Simulation summary

perovskite CaTiO3 with 1 Na for Ca and 1 Ta for Ti in 8 formula units (one quasi-random cell, stress-free, space group P1, pseudocubic axes a ≤ b ≤ c) was studied in r²SCAN+rVV10 (remark: not checked against measurements; the perovskite cell's tilts and polarity may come from its cation order; includes local shifts around the defects), where its mean polar displacement of Ti along a equals 0.015 Å, its mean polar displacement of Ti along b equals 0.009 Å and its mean polar displacement of Ti along c equals 0.068 Å.